Compound & Symmetry & Functional & Result \\
\hline
rhombohedral Sr$_6$InCr(BO$_3$)$_6$ & R$\bar{3}$ & r2SCAN+U & Cr atomic magnetic moment μ(Cr) 2.44 Bohr magnetons \\
orthorhombic Y$_6$GaSe$_4$ & Cmcm & r2SCAN+rVV10 & Ga atomic magnetic moment μ(Ga) -0.03 Bohr magnetons \\